Simulation summary

## wurtzite AlN (P63mc), interstitial N, charge 0, spin 1/2, about Cs symmetry, nucleus: Al with 4 N at 1.84 to 1.87 Å, 1.84 Å from the atom with the most spin
HSE06 results
remark: the isotropic part lacks core polarization
a_iso(²⁷Al): -22.1 MHz
axial hyperfine coupling constant b of ²⁷Al with A∥ = a + 2b: -0.68 MHz

## beta-silicon nitride, P incorporated on the N sublattice (P_N), charge-neutral, N site (Wyckoff 6h), off-center P in the optimized geometry
HSE06 results
remark: its small supercell probably lowers the symmetry
closest P···Si contact distance among Si atoms adjacent to P or to its site before relaxation: 2.09 Å
P–Si bond-stretching force constant (closest Si atom among the neighbours of P and of its original site): 17.9 eV/Å²
length of each of the 2nd through 3rd shortest P–Si contacts, counting neighbors of P and of its unrelaxed position: 2.10 Å
P–Si stretching force constant for the 2nd to 3rd nearest Si atoms among the neighbors of P and of its initial site: 16.9 eV/Å²

## Si2H6 on the Si-terminated (10-12) surface of TaSi2
RPBE//rev-vdW-DF2 results
remark: the same calculation in rev-vdW-DF2 missed its lab check; an adsorbate has partly split
E_ads (negative if bound): -0.44 eV
formation energy ΔEf with respect to gaseous SiH4 and H2: -0.32 eV

## F on O's site in amorphous InGaZnO4 (cooled at 3 K/ps), at an O site originally bonded to Ga at 1.90 Å, Zn at 1.92 Å, Zn at 2.01 Å, In at 2.30 Å
DD-PBE0 results
remark: a learned potential made the glass; not checked against measurements; one site in one model
ΔE for filling V_O with ½F2 (q = 0 → +1, EF = E_CBM, negative if favorable): -3.81 eV
ΔE for filling V_O with ½F2 (q = +2 → +1, EF = E_CBM, negative if favorable): -4.39 eV

## a Ge dangling bond (backed by three Ge) near the interface of Al2O3 on Ge(001), 0.7 Å into the Ge from interface 1, the upper (001) face of Ge against Al2O3, total charge +1, reaction: Ge-H → bare Ge + H in a nearby bond
HSE06 results
remark: one path at one site in one model; the bonds that change differ from those named; an end point may not be fully relaxed; more than one step, with one saddle converged; the path dips below its start; not checked against measurements
Ea (forward): 0.34 eV

## gas-phase reaction Ge(OiPr)2 → GeH(OiPr) + Me2CO
PBE0-D3(BJ) results
absolute value of the TS imaginary frequency: 315 cm⁻¹
d(C-H) of the breaking bond in the transition state: 1.878 Å
d(Ge-O) of the breaking bond in the transition state: 2.077 Å
Ge-H distance of the forming bond at the TS: 1.652 Å

## ZrSiO4 (I41/amd), vacancy of Si, charge -3, spin 1/2, about Cs symmetry, nucleus: Zr with 8 O at 2.06 to 2.27 Å, 2.06 Å from the atom with the most spin
HSE06 results
remark: this charge is never the stable one; the isotropic part is numerically unsure by about 3 MHz; the isotropic part lacks core polarization
isotropic component of the ⁹¹Zr hyperfine tensor: 2.74 MHz

## an isolated pair of neutral Nb and Ba atoms, lowest electronic state found
scalar-relativistic r2SCAN results
relative energy E_rel of the second-lowest vs. the lowest electronic configuration found at 0.8 Å: 0.70 eV
relative energy E_rel of the second-lowest vs. the lowest electronic configuration found at 1.1 Å: 0.17 eV
relative energy E_rel of the second-lowest vs. the lowest electronic configuration found at 1.2 Å: 0.22 eV
relative energy E_rel of the second-lowest vs. the lowest electronic configuration found at 1.3 Å: 0.46 eV
relative energy E_rel of the second-lowest vs. the lowest electronic configuration found at 1.4 Å: 0.43 eV
relative energy E_rel of the second-lowest vs. the lowest electronic configuration found at 1.5 Å: 0.02 eV

## Br atom transfer from adsorbed MoO2Br2 to the Si-terminated Mo3Si(110) surface, leaving MoO2Br*
r2SCAN+rVV10//rev-vdW-DF2 results
remark: this method puts whole depositions too far uphill
reaction energy with each species adsorbed separately: 0.08 eV

## dissociation of adsorbed CH3CHCH into adsorbed CH2CHCH and H on the Ni/Si-terminated NiSi(111) surface
r2SCAN+rVV10//rev-vdW-DF2 results
remark: the same calculation in rev-vdW-DF2 missed its lab check
activation energy from the adsorbed reactant: 1.51 eV

## MgO:Be (rock salt, 2 Be_Mg in 16 f.u.), one quasi-random cell, (001) film at -2% biaxial strain, space group P1, pseudocubic axes a ≤ b, single domain at 0 K and fixed strain
PBEsol results
remark: the same calculation in r2SCAN+rVV10 missed its lab check; r2SCAN+rVV10 misses the rise in permittivity seen in real (Be,Mg)O films
average total (electronic + ionic) dielectric constant: 10.5
out-of-plane static dielectric constant: 12.1
εa(0): 9.15
static εr along b: 10.4
static permittivity parallel to the c axis: 12.1

## cubic Y2O3 (Ia-3), Ru on Y's site, on the 8a site with 6 O neighbours at a mean 2.28 Å
HSE06 results
d_min(Ru–O), q = +2: 1.98 Å
Ru dopant offset from the lattice site at q = +2: 0.00 Å
d_min(Ru–O), q = +1: 2.06 Å
Ru dopant offset from the lattice site at q = +1: 0.00 Å
d_min(Ru–O), q = -1: 2.26 Å
Ru dopant offset from the lattice site at q = -1: 0.00 Å